| Compound | Space group | System | Method | Result |
|---|---|---|---|---|
| lanthanum cobaltite (LaCoO3) | #74 | - | DFT-PBEsol | DOS near EF (about ±0.2 eV) 0.773 states/eV per atom; spin polarisation near the Fermi level -70.97 %; maximum local spin moment 1.207 μB |
| L12 Au3Pd | #221 | - | r2SCAN+rVV10 | DOS near EF (about ±0.2 eV) 0.330 states/eV per atom |
| CoRe6Mo | #187 | - | DFT-r2SCAN | DOS near EF (about ±0.2 eV) 0.777 states/eV per atom |
| Ge3C2 | Cm | +1.5% biaxial strain in the (001) plane, other dimensions held | DFT-PBE | DOS near EF (about ±0.2 eV) 0.226 states/eV per atom; strain energy 3.177 meV/atom; mean biaxial stress (tension positive) 2.700 GPa |
| Tl2PBr | P4/mmm | - | DFT-PBE | DOS near EF (about ±0.2 eV) 0.408 states/eV per atom; ⟨vF⟩ 6.534 10⁵ m/s |
| NdSmLi2 | #225 | - | DFT-r2SCAN | DOS near EF (about ±0.2 eV) 3.872 states/eV per atom; ⟨vF⟩ 0.859 10⁵ m/s; spin polarisation near the Fermi level 81.53 %; maximum local spin moment 5.966 μB |
| WMo | #156 | - | DFT-PBEsol | DOS near EF (about ±0.2 eV) 0.783 states/eV per atom |
| CuAu-type BiNa | - | - | DFT-PBE | DOS near EF (about ±0.2 eV) 0.402 states/eV per atom; ⟨vF⟩ 9.664 10⁵ m/s |